Computed values

Within r2SCAN meta-GGA, the neutral boron interstitial (B<sub>i</sub>) in Au<sub>14</sub>ZnIn (P4/mmm, #123) (32-atom supercell, elemental reference states) is found to have a defect formation enthalpy ΔH<sub>f</sub> of 1.86 eV.
Within HSE06 hybrid DFT, a neutral palladium-on-iron antisite defect (Pd<sub>Fe</sub>) (next to 6 Ni, 2 Pd and 4 Pt) in Fe<sub>3</sub>Pt<sub>4</sub>PdNi<sub>4</sub> (Pm, #6) (24-atom supercell, elemental reference states) (remark: doubtful: it includes the strain energy of another functional's geometry) is found to have a defect formation enthalpy ΔH<sub>f</sub> of 1.08 eV.